Computed values

Crystal & Symmetry & Theory & Result \\
\hline
TbNpPo$_4$ & Imm2, #44 & r2SCAN+rVV10 & mean Bader atomic volume of terbium 19.0 Å^3; mean Bader atomic volume of neptunium 23.6 Å^3; mean Bader atomic volume of polonium 39.7 Å^3 \\
tetragonal copper nitroprusside (CuFe(NO)(CN)$_5$) & - & DFT (r2SCAN) & E$_{hull}$ 553 meV atom⁻¹; atomisation energy per atom 5.25 eV atom⁻¹; D$_{calc}$ 1.69 g/cm³ \\
Pb$_5$SnCl$_{12}$ & C2/m, #12 & r2SCAN+rVV10 & E$_{hull}$ 91 meV atom⁻¹; atomisation energy per atom 3.26 eV atom⁻¹; D$_{calc}$ 4.88 g/cm³; formation energy per atom including spin-orbit coupling -1.241 eV atom⁻¹ \\
HfAgAuZn & F$\bar{4}$3m, #216 & DFT (r2SCAN) & calculated band gap with SOC 0.00 eV \\